Simulation summary

Compound  Symmetry  System  Method  Remark  Result  expt.
Hf2ZrTaSe2Te6  P1  -  optB88-vdW  -  cell volume per atom 29.6 Å³ per atom  -
CoPdAs  F-43m, No. 216  -  DFT (PBEsol)  -  D(E) averaged from about 0.2 eV below to about 0.2 eV above E<sub>F</sub> 0.816 states/eV per atom; mean magnitude of the group velocity on the Fermi surface 3.089 10⁵ m/s; G<sub>Hill</sub> 17.56 GPa; aggregate Young's modulus Y (VRH) 51.00 GPa; elastic constant C<sub>11</sub> 180.9 GPa; elastic constant C<sub>12</sub> 175.2 GPa  -
NbIr  P4/mmm  -1.5% uniaxial strain along [100], other dimensions held  DFT-LDA  without LO-TO splitting  highest phonon wavenumber at q = 0 (without LO–TO splitting) 220 cm⁻¹  -
Sr<sub>8</sub>IrRu<sub>3</sub>  Pm-3m, No. 221  -  DFT (PBEsol)  -  D(E) averaged from about 0.4 eV below to about 0.4 eV above E<sub>F</sub> 0.865 states/eV per atom; G<sub>Hill</sub> 15.93 GPa; aggregate Young's modulus Y (VRH) 41.84 GPa; highest phonon frequency at q = 0 for the cell used in the calculation 158.1 cm⁻¹; ν (Hill average) 0.314; longitudinal wave velocity of the polycrystalline aggregate 3.265 km/s  -
TaN  P-62m  +1.6% biaxial strain in the (0001) plane, other dimensions held  HISS+SOC  -  calculated E<sub>g</sub> 0.00 eV  unstrained TaN (ε, hexagonal, P-62m): band gap = 0 eV (a metal, no gap)
ordered Cd<sub>0.6</sub>Zn<sub>0.4</sub>S<sub>0.8</sub>Te<sub>0.2</sub>  Imm2, No. 44  -  PBEsol0  -  cell volume per atom 23.7 Å³ per atom  -
Ca<sub>2</sub>PdPtN<sub>2</sub>  Pmmm, No. 47  -  DFT-LDA  -  D(E) averaged from about 0.2 eV below to about 0.2 eV above E<sub>F</sub> 0.358 states/eV per atom  -
SnSiGe<sub>3</sub>O<sub>9</sub>  C2, No. 5  -  r2SCAN meta-GGA  -  cell volume per atom 12.3 Å³ per atom  -